- hafnium rhodium arsenide (Hf3Rh4As4) (space group Pm): r2SCAN meta-GGA nearest neighbours (Rh–As) 2.42 Å, nearest neighbours (Hf–As) 2.65 Å
- TcC4H6S4 (space group C2/m): r2SCAN+rVV10 elastic constant (C11) 30.6 GPa, elastic constant (C12) 7.8 GPa, elastic constant (C13) 13.2 GPa, elastic constant (C22) 17.7 GPa, elastic constant (C23) 7.5 GPa, elastic constant (C33) 26.0 GPa
- strontium chromium nitride (Sr3CrN4) (space group Pbca): r2SCAN meta-GGA electron density of states mass 1.9 m_e, effective density of conduction states at 300 K 6.7e+19 per cm³, distance to the next conduction band 0.00 eV, hole mass 5.6 m_e, hole density of states mass 8.6 m_e, effective density of valence states at 300 K 6.4e+20 per cm³
- SrPd2Sn2 (space group C2/m): r2SCAN meta-GGA colour CIELAB (L*) 80, colour CIELAB (a*) -3, colour CIELAB (b*) 17, colour CIELAB (C*) 17
- barium lanthanum palladium arsenide (BaLaPd2As2) (space group P-3m1): r2SCAN meta-GGA volume 24.3 Å³ per atom
- zirconium arsenide (Zr2As5) (space group Cmcm): r2SCAN+rVV10 mean interband ε2 from 800 to 2500 nm 31
- intermetallic ZrAuZn (space group P63/mmc): r2SCAN meta-GGA interband ε2 (0.5 eV) 43, interband ε2 (0.75 eV) 32, interband ε2 (1 eV) 32, interband ε2 (1.25 eV) 32, interband ε2 (1.5 eV) 28, interband ε2 (2 eV) 24
- LiBaBS3 (space group P21/c): r2SCAN meta-GGA elastic constant (C46) 5.1 GPa